Calculated properties

We ran PBE0-D3(BJ)//ωB97X-D3(BJ) on the gas-phase dissociative electron attachment e⁻ + TiCl(OMe)2 → TiCl(OMe)⁻ + OCH3 (remark: not checked against measurements) and found that its thermochemical reaction threshold ΔE(0 K) is 3.73 eV.
When the reaction O-H* + Hf(NMe2)4 → O-Hf(NMe2)3* + HNMe2 (Hf(NMe2)4 = tetrakis(dimethylamido)hafnium) at a full inhibitor layer of pivalic acid (bound by tBuCOOH + OH* → C5H9O2* + H2O; 2.8 per nm²), less one molecule per cell, on amorphous SiO₂ with 4.1 OH/nm² (1.45 nm² cell) is calculated with r²SCAN+rVV10 (remark: not checked against measurements; from a constrained structure, not a true saddle; one patch of a glass that a learned potential made; the slab has a lower form; the true top may be higher), the ΔETS (vs. separated reactants) is -0.67 eV and the activation energy from the adsorbed state is 0.28 eV.
When the reaction Nb(CH3NCH2)(N(CH3)2)* → Nb(N(CH3)2)* + CH3NCH2* on Si-terminated NbSi2(10-12) is calculated with harmonic transition-state theory on rev-vdW-DF2 (remark: this method missed its lab check on barriers; the saddle has no imaginary mode on a rigid slab), the log10(k1/s⁻¹), forward step, T = 200 °C is 1.4, the log10(k1/s⁻¹), forward step, T = 300 °C is 3.6, the log10(k1/s⁻¹), forward step, T = 400 °C is 5.1 and the 300 °C reverse rate constant per site at unit coverages, log10(k/s⁻¹) is 4.1.
We ran r²SCAN+rVV10 on a C atom (in CH3; bonded to 3 H, and to Si of the surface) of reacted GaMe3 (split into C2H6Ga (on Si) and CH3 (on Si)) on adsorbate-free Si(100) with buckled Si-Si dimers in a p(2×2) arrangement (coverage 0.85 per nm²) (remark: other products may be lower) and found that its bond length d(C-H) is 1.09 angstrom, its C(adsorbate)-Si(surface) bond distance is 1.88 angstrom and its Δz above the uppermost heavy atom of the adsorbate-free surface is 1.5 angstrom.